a missing silicon atom on the C11b MoSi2(110) surface terminated by both molybdenum and silicon (ideal, unreconstructed surface) was studied in RPBE (remark: the same calculation in r2SCAN missed its lab check on pure metals' adatoms; this ideal face wouldn't be stable in equilibrium), where its migration barrier (along [-110]) equals 0.54 eV and its migration barrier (across [-110]) equals 0.56 eV.